First-principles data

Task: estimate the DFT-HSE06 result for interstitial oxygen near the interface between amorphous HfO2 and the underlying amorphous In2O3 (a-In2O3 side, 1.4 Å from interface 1, nearest neighbors 2 In and 1 O (q = +2), 4 In (q = -2)) (remark: one site in one model; one charge is only metastable; the glass itself may hold the carrier; not converged with the cell's size; this method missed its lab check).
Answer: thermodynamic transition level ε(0/-1) relative to the valence band maximum of amorphous In2O3 2.35 eV, separation between the amorphous In2O3 conduction-band edge and the 0/-1 trap level, EC − Et -0.32 eV, thermodynamic transition level ε(0/-1) relative to the valence band maximum of amorphous HfO2 2.63 eV and separation between the amorphous HfO2 conduction-band edge and the 0/-1 trap level, EC − Et 2.93 eV